First-principles data

r²SCAN+rVV10 predicts that the band of the skeletal bend at CH bonded to two C and two Mo (mixed with the Mo-C stretch of CH bonded to two C and Mo; the lower in wavenumber of 2 such; 2 modes per cell) at the reacting site after the step aniline → NHPh* + H* (aniline dissociates at a bond to H) on bare (110)-oriented Mo (cell area 1.1 nm²) (remark: such values missed their lab check in r2SCAN+rVV10; the product may have lower forms) has a harmonic wavenumber (intensity-weighted mean) of 519 cm-1 and a harmonic wavenumber with D in place of H of 509 cm-1.

HSE06 at r²SCAN's lattice gives a N–F defect pair (N_C–F_C) in 4H-carborundum (4H structure, charge state -1, defect point group C1) a bond length F-Si (the shortest at the defect) of 1.633 Å and a mean distance from N to 2 Si neighbours (for the defect's N) of 1.748 Å.